compound, system, theory, remark, result
a-In-Zn-O (cation ratio In:Zn = 2:1), "O atom (bonded to 3 In and 1 Zn; 3.99 Å from the defect) at an O vacancy (charge 0; the missing O was bonded to 3 In and 1 Zn; nearest metals Zn at 1.8 Å, In at 1.8 Å, In at 2.5 Å, In at 2.7 Å and Zn at 3.8 Å)", HSE06 on r²SCAN geometries, such values missed their lab check; a learned potential made the glass, ¹⁷O C_Q 3.49 MHz
amorphous oxide with a metal composition of In:Ga:Zn = 3:2:1, "O atom (bonded to 2 In and 1 Ga; 3.62 Å from the defect) at an O vacancy (charge 0; the missing O was bonded to 3 In; nearest metals In at 1.9 Å, In at 1.9 Å, In at 2.5 Å, In at 3.0 Å and Ga at 3.4 Å)", HSE06 on r²SCAN geometries, such values missed their lab check; a learned potential made the glass, ¹⁷O C_Q 5.67 MHz
a-Ga-Zn-O (cation ratio Ga:Zn = 1:1), "O atom (bonded to 2 Ga and 1 Zn; to 3 Ga and 1 Zn without the defect; 3.05 Å from the defect) at an O vacancy (charge 0; the missing O was bonded to 2 Ga and 1 Zn; nearest metals Ga at 1.2 Å, Ga at 1.7 Å, Zn at 2.7 Å, Ga at 3.1 Å and Zn at 3.3 Å)", r²SCAN, such values missed their lab check; a learned potential made the glass, ¹⁷O C_Q 4.23 MHz; asymmetry parameter η of the electric field gradient tensor 0.61
a-Ga-Zn-O (cation ratio Ga:Zn = 1:2), "O atom (bonded to 1 Ga and 2 Zn; 3.16 Å from the defect) at interstitial H (charge +1; as a hydroxyl; nearest metals Zn at 2.2 Å, Ga at 2.5 Å, Zn at 2.5 Å, Zn at 2.9 Å and Ga at 3.0 Å)", r²SCAN, such values missed their lab check; a learned potential made the glass, ¹⁷O C_Q 4.31 MHz; asymmetry parameter η of the electric field gradient tensor 0.67
amorphous oxide with a metal composition of In:Ga:Zn = 1:4:1, "O atom (bonded to 1 In and 2 Ga; 2.93 Å from the defect) at an O vacancy holding two H (charge +2; as one H on metal and a hydroxyl; the missing O was bonded to 1 In, 1 Ga and 1 Zn; nearest metals Ga at 2.0 Å, In at 2.2 Å, Zn at 2.2 Å, Ga at 3.2 Å and Ga at 3.8 Å)", HSE06 on r²SCAN geometries, such values missed their lab check; a learned potential made the glass, ¹⁷O C_Q 6.08 MHz
amorphous In-Ga oxide (In:Ga = 2:1), "O atom (bonded to 2 In and 1 Ga; 2.93 Å from the defect) at interstitial H (charge -1; as H on metal; nearest metals In at 1.9 Å, In at 2.3 Å, Ga at 3.0 Å, Ga at 3.1 Å and In at 3.2 Å)", r²SCAN, such values missed their lab check; a learned potential made the glass; usually not the lowest form at this charge, ¹⁷O C_Q 5.97 MHz; asymmetry parameter η of the electric field gradient tensor 0.24
a-In-Ga-O (cation ratio In:Ga = 1:5), "O atom (bonded to 2 In and 2 Ga; 3.15 Å from the defect) at interstitial H (charge -1; as a hydroxyl; nearest metals Ga at 2.6 Å, In at 2.7 Å, Ga at 2.8 Å, Ga at 2.9 Å and Ga at 3.2 Å)", LAK on r²SCAN geometries, "such values missed their lab check; a learned potential made the glass; metals trap two of the electrons, and in HSE06 such forms are almost never as stable as charge +1; includes a lasting rearrangement of the glass", ¹⁷O C_Q -1.50 MHz
a-Ga-Zn-O (cation ratio Ga:Zn = 5:1), "O atom (bonded to 2 Ga and 1 Zn; 3.74 Å from the defect) at interstitial H (charge -1; as a hydroxyl; nearest metals Ga at 2.2 Å, Zn at 2.5 Å, Ga at 2.5 Å, Ga at 2.7 Å and Ga at 3.1 Å)", r²SCAN, such values missed their lab check; a learned potential made the glass; metals trap two of the electrons; includes a lasting rearrangement of the glass, ¹⁷O C_Q -4.86 MHz; asymmetry parameter η of the electric field gradient tensor 0.60
a-In-Ga-O (cation ratio In:Ga = 1:1), "O atom (bonded to 1 In and 2 Ga; 3.52 Å from the defect) at an O vacancy with one H 3.4 Å away (charge -1; as H on metal; the missing O was bonded to 3 In and 1 Ga; the metals nearest to the vacant site are In at 1.5 Å, In at 2.0 Å, Ga at 2.2 Å, In at 3.3 Å and Ga at 3.6 Å)", HSE06 on r²SCAN geometries, "such values missed their lab check; a learned potential made the glass; metals trap two of the electrons, and in HSE06 such forms are almost never as stable as charge +1", ¹⁷O C_Q 4.80 MHz
a-In-Ga-O (cation ratio In:Ga = 1:2), "O atom (bonded to 3 Ga; 2.69 Å from the defect) at an O vacancy holding one H (charge -1; as H on metal; the missing O was bonded to 3 Ga; nearest metals Ga at 1.6 Å, In at 2.2 Å, Ga at 2.3 Å, Ga at 2.9 Å and Ga at 3.4 Å)", HSE06 on r²SCAN geometries, "such values missed their lab check; a learned potential made the glass; metals trap two of the electrons, and in HSE06 such forms are almost never as stable as charge +1", ¹⁷O C_Q 5.45 MHz
a-In-Zn-O (cation ratio In:Zn = 5:1), "O atom (bonded to 4 In; 3.92 Å from the defect) at an O vacancy holding two H (charge +2; as one H on metal and a hydroxyl; the missing O was bonded to 3 In; nearest metals In at 2.0 Å, In at 2.3 Å, In at 2.7 Å, Zn at 2.8 Å and In at 3.5 Å)", HSE06 on r²SCAN geometries, such values missed their lab check; a learned potential made the glass, ¹⁷O C_Q 1.56 MHz
a-Ga-Zn-O (cation ratio Ga:Zn = 2:1), "O atom (bonded to 2 Ga and 1 Zn; 2.54 Å from the defect) at an O vacancy with one H 3.5 Å away (charge -1; as H on metal; the missing O was bonded to 2 Ga and 1 Zn; the metals nearest to the vacant site are Ga at 1.3 Å, Ga at 1.8 Å, Zn at 2.1 Å, Ga at 3.2 Å and Ga at 3.5 Å)", HSE06 on r²SCAN geometries, such values missed their lab check; a learned potential made the glass; metals trap two of the electrons, ¹⁷O C_Q 4.33 MHz